First-principles data

We ran PBEsol on rescaled r²SCAN geometries on (111) cleavage with Ca replacing Al atoms at the fracture plane in Al [Fm-3m] (3.63 Ca per nm² or 1 per 4 primitive cells of the plane, neutral cell, cut between atomic planes 2.30 Å apart) (remark: not checked against measurements) and found that its relaxed work of separation (both faces together) is 1.427 J/m².
We ran DFT (PBEsol) on (0001) cleavage with P replacing Co atoms at the fracture plane in Co [P6₃/mmc] (4.78 P per nm² or 1 per 4 primitive cells of the plane, neutral cell, cut between atomic planes 1.98 Å apart) (remark: not checked against measurements) and found that its relaxed work of separation (both faces together) is 4.34 J/m².